DFT results

hexagonal silicon carbide in P-6m2, no. 187
functional: PET-OMAD-S (machine-learned potential)
E − E_ZB: 1300 meV per atom